Computed values

[DFT-HSE06] NbSe4 (space group P4/mcc), (100) surface, 17.6 Å film: DOS within ~0.2 eV of E_F = 0.181 states/eV per atom
[HISS] rhombohedral Hg₃MgSeTe₃ (112̄0) (space group #160), t_film = 6.8 Å: calculated electronic band gap = 1.94 eV
[evGW0@r2SCAN] orthorhombic Cd₄BeTe₅ (space group #44): calculated largest E_g near the Fermi energy = 1.911 eV, calculated HOMO-LUMO gap = 1.911 eV
[PBEsol+DMFT] tetragonal CoCuAs (space group #129): largest screened d-shell local moment in the paramagnetic phase = 0.249 μB, instantaneous d-shell moment (maximum over sites) = 1.407 μB